r2SCAN+rVV10 run on AtI (Cmcm) finished: electron effective mass mn* (density of states) = 1.8 mₑ, NC (300 K) = 5.8e+19 cm^-3, gap to the next-higher conduction band = 0.00 eV, hole mass = 0.40 mₑ, density-of-states mass md* for holes = 3.3 mₑ, hole effective density of states (Nv) at 300 K = 1.5e+20 cm^-3